Crystal; Space group; Case; Functional; Remark; Result; experiment
Cs3PBr6; Fm-3m; -; vdW-DF-cx; -; orientationally averaged effective hole mass (harmonic average) 0.553 mₑ; -
monoclinic Ga₃Al₃As₅Sb; Cm; +2% isotropic strain within the (001) plane; mBJ; -; orientationally averaged effective hole mass (harmonic average) 0.235 mₑ; -
monoclinic Zn₂SSe; Cm; -; revTPSS; -; orientationally averaged effective hole mass (harmonic average) 0.375 mₑ; -
rhombohedral Ga₃ScO₆; R3; -; GGA-PBE; -; orientationally averaged effective hole mass (harmonic average) 1.978 mₑ; -
triclinic Ga₈SnGeO₁₆; P1̄; -1% isotropic strain within the (010) plane; PBEsol+D3; -; orientationally averaged effective hole mass (harmonic average) 2.979 mₑ; -
CdI2; P42/nmc; on the lattice of HgI2; rVV10; -; "orientationally averaged effective hole mass (harmonic average) 0.596 mₑ; Hill shear modulus 6.08 GPa; polycrystalline Young's modulus (Hill) 16.27 GPa; elastic stiffness constant C11 31.33 GPa; elastic stiffness constant C12 6.98 GPa"; unstrained CdI2 (CdI2 type, P-3m1): shear modulus 8.51 GPa (298 K, Hill average from single-crystal constants, Brillouin scattering)
monoclinic CdSnO₃; C2/m; -2.4% isotropic strain within the (100) plane; LDA; doubtful; orientationally averaged effective hole mass (harmonic average) 0.852 mₑ; -
rhombohedral Mg₂SSe; R3̄m; +2.4% isotropic strain within the (112̄0) plane; mBJ; -; orientationally averaged effective hole mass (harmonic average) 0.507 mₑ; -
monoclinic YScB₂N₄; Cm; -; rSCAN; doubtful; orientationally averaged effective hole mass (harmonic average) 1.240 mₑ; -
B1 KF; -; at a pressure of 7.5 GPa; rSCAN; doubtful; orientationally averaged effective hole mass (harmonic average) 2.404 mₑ; -
zinc-blende SiGe; -; uniaxial [111] strain of +2%, laterally clamped; LDA; -; "orientationally averaged effective hole mass (harmonic average) 0.126 mₑ; strain energy per atom 4.657 meV/atom; uniaxial normal stress (compression negative) 3.574 GPa"; -
WMo2S6; P3m1; +2% uniaxial strain along [11-20]; GGA-PBEsol; -; orientationally averaged effective hole mass (harmonic average) 0.621 mₑ; -